DFT results

DFT-PBEsol predicts that Na2AlF5 in P4/mmm has a lowest zone-center optical phonon frequency (negative if imaginary) of -102.6 1/cm, an orientationally averaged electronic relative permittivity εr,∞ of 1.798, an isotropically averaged refractive index n(λ → ∞) of 1.341 and a double refraction (ne − no) of 0.023.
DFT-r2SCAN gives tetragonal intermetallic Al6MoWCo4 in I4/mmm a lowest zone-center optical phonon frequency (negative if imaginary) of 115.1 1/cm.
DFT-HSE06 gives monoclinic ordered Rb0.5K0.5O in C2/c (uniaxial ε_[001] = +2.25%, ε⊥ = 0) a lowest zone-center optical phonon frequency (negative if imaginary) of 60.39 1/cm.
PET-MAD-S 1.6 (machine-learned potential) predicts that orthorhombic CdHg3ZnS5 (cadmium mercury zinc sulfide) in Imm2 (under 2 GPa) has a lowest zone-center optical phonon frequency (negative if imaginary) of 15.12 1/cm.
DFT-HSE06 predicts that hexagonal intermetallic LaNi3Cu2 in P6/mmm (-2.4% equibiaxial strain in (0001)) has a lowest zone-center optical phonon frequency (negative if imaginary) of 32.47 1/cm.
DFT-PBEsol gives monoclinic HgSbOSe in C2 a lowest zone-center optical phonon frequency (negative if imaginary) of 24.96 1/cm.
PET-OMat-S+D3(BJ) (machine-learned potential) predicts that tetragonal OsO4 (osmium oxide) in I-42m has a lowest zone-center optical phonon frequency (negative if imaginary) of 92.05 1/cm.
DFT-PBEsol gives LiScNiSi in F-43m (+1.2% biaxial strain in the (001) plane) a lowest zone-center optical phonon frequency (negative if imaginary) of 209.2 1/cm.
GFN1-xTB (tight binding) gives cubic intermetallic Pd7Zn in Fm-3m a lowest zone-center optical phonon frequency (negative if imaginary) of 56.53 1/cm.
DFT-PBEsol predicts that tetragonal intermetallic Mg3ZrRh4 in P4/mmm has a lowest zone-center optical phonon frequency (negative if imaginary) of 113.9 1/cm, an e-ph resistivity at 300 K (I ∥ ab) of 6.689 uOhm cm, a phonon contribution to the c-axis resistivity at 300 K of 6.487 uOhm cm, an EPC constant λ of 0.138 and an electronic mean free path ℓ at 300 K of 20.81 nm.
MACE-MPA-0 (machine-learned potential) gives cubic Ca3GaO (calcium gallium oxide) in Pm-3m (-0.8% equibiaxial strain in (001)) a lowest zone-center optical phonon frequency (negative if imaginary) of 92.48 1/cm.
PET-OMAD-S (machine-learned potential) predicts that monoclinic Sc4AsSb2Bi in P2/m (-2.4% equibiaxial strain in (001)) has a lowest zone-center optical phonon frequency (negative if imaginary) of 64.79 1/cm.
PET-OMat-S (machine-learned potential) predicts that tetragonal intermetallic TaNi6Sn in P4/mmm (-2% equibiaxial strain in (110)) has a lowest zone-center optical phonon frequency (negative if imaginary) of 117.3 1/cm.
DFT-r2SCAN predicts that CuAl2-type Ta2Ni in I4/mcm (+2% equibiaxial strain in (100)) has a lowest zone-center optical phonon frequency (negative if imaginary) of 79.36 1/cm.
DFT-PBEsol gives RbHO in Cmc21 a lowest zone-center optical phonon frequency (negative if imaginary) of 66.76 1/cm, an orientationally averaged electronic relative permittivity εr,∞ of 2.717 and an isotropically averaged refractive index n(λ → ∞) of 1.648.
DFT-HSE06 gives orthorhombic intermetallic TiAg in Pmma (-1.2% equibiaxial strain in (010)) a lowest zone-center optical phonon frequency (negative if imaginary) of 91.35 1/cm.
DFT-HSE06 gives orthorhombic NbCr2C2N in Amm2 (in the NbW2C2N lattice) a lowest zone-center optical phonon frequency (negative if imaginary) of 134.4 1/cm.
PET-OMat-S (machine-learned potential) predicts that TaWMo2C4 in P3m1 has a lowest zone-center optical phonon frequency (negative if imaginary) of 109.6 1/cm.
DFT-r2SCAN gives Sc2Te3 in P21/m a lowest zone-center optical phonon frequency (negative if imaginary) of 54.47 1/cm, a Tr(κL)/3 at 300 K of 3.069 W m-1 K-1 and a mean phonon thermal conductivity κph at 300 K, excluding phonon-isotope scattering of 3.106 W m-1 K-1.
DFT-HSE06 gives β-HfMo2O8 in C2/c a lowest zone-center optical phonon frequency (negative if imaginary) of 67.83 1/cm.
DFT-HSE06 gives tetragonal intermetallic RuCuZn in P4/nmm (in the RuCuAl lattice) a lowest zone-center optical phonon frequency (negative if imaginary) of 116.6 1/cm.
DFT-r2SCAN gives monoclinic Y2C3N6 in C2/m (-2.4% equibiaxial strain in (001)) a lowest zone-center optical phonon frequency (negative if imaginary) of 116.3 1/cm, an orientationally averaged electronic relative permittivity εr,∞ of 4.324 and an isotropically averaged refractive index n(λ → ∞) of 2.079.
DFT-HSE06 gives tetragonal BaCaW2O8 (barium calcium tungsten oxide) in I-4m2 a lowest zone-center optical phonon frequency (negative if imaginary) of -35.78 1/cm.
PET-OMat-S (machine-learned potential) predicts that V8Rh in I4/mmm (-1.2% uniaxial strain along [001]) has a lowest zone-center optical phonon frequency (negative if imaginary) of 144.0 1/cm.